trirutile-type MgBi2O6, substitutional lithium on the bismuth site, 1 in 8
functional: HSE06 hybrid DFT
remark: doubtful: it includes the strain energy of another functional's geometry
substitution energy: 5.65 eV

Cu2ZnAlTe4 (space group I-42m), Cl substituting for Te, 1 in 16
functional: vdW-DF3-opt1
remark: doubtful: it includes the strain energy of another functional's geometry
substitution energy: -0.86 eV

MnP-type palladium monosilicide (space group Pnma, No. 62), substitutional gallium on the palladium site, 1 in 16
functional: HSE06 hybrid DFT
remark: doubtful: it includes the strain energy of another functional's geometry
substitution energy: 2.83 eV

Ba3Hg10In (space group C2/m), Au substituting for Hg (10-fold site), 1 in 20
functional: BEEF-vdW
remark: doubtful: it includes the strain energy of another functional's geometry
substitution energy: -0.44 eV